DFT results

DFT-LDA run on Nb2SC MAX phase in P63/mmc, Te substitutional on S, 1 out of 8 (remark: doubtful: it includes the strain energy of another functional's geometry) finished: substitutional energy = 3.08 eV
DFT-LDA run on monoclinic CaYAgS3 in C2/m, Te substitutional on S (next to 4 Ag and 2 Y), 1 out of 18 (remark: doubtful: it includes the strain energy of another functional's geometry) finished: substitutional energy = 1.50 eV